Calculated properties

At the PBE level, the (10-10) face of V2C in P-3m1, trigonal (7.5 Å thick) (remark: doubtful: it includes the strain energy of another functional's geometry) shows a surface energy σ of 3.44 J/m^2.
According to PBE, the (001) surface of TaW2 in Fmmm (6.7 Å film) has a surface energy σ of 3.50 J/m^2.